Computed values

PtSi, (010) film, about 7 Å thick, with Pd for the outermost Pt by DFT (r2SCAN) -> vacuum work function 4.78 eV